r2SCAN run on Li4Sc3GaS8 (R-3m) finished: Ga–S nearest-neighbor distance = 2.50 angstrom, Sc–S nearest-neighbor distance = 2.57 angstrom, Li–S nearest-neighbor distance = 2.63 angstrom